{"compound": "polar Pca2₁ HfO2 with cation-site fractions of 6.25% Y and 6.25% Nb", "system": "Hf28Y2Nb2O64 SQS supercell, one configuration, matched to the polar phase's (001) plane at +2% biaxial strain, own lowest-energy orientation", "method": "r2SCAN+rVV10", "effective CN of Y": 6.7, "mean bond length around Y [angstrom]": 2.271, "effective CN of Hf": 6.6, "mean bond length around Hf [angstrom]": 2.138, "effective CN of Nb": 6.2, "mean bond length around Nb [angstrom]": 2.041}
{"compound": "polar orthorhombic (Pca21) Hf0.5Zr0.5O2 with Y on 6.25% of the cation sites and P on 6.25% of the cation sites", "system": "stress-free, one quasi-random Hf14Zr14Y2P2O64 cell", "method": "r2SCAN+rVV10", "effective CN of Y": 6.3, "mean bond length around Y [angstrom]": 2.247, "effective CN of Hf": 6.4, "mean bond length around Hf [angstrom]": 2.120, "effective CN of Zr": 6.4, "mean bond length around Zr [angstrom]": 2.135}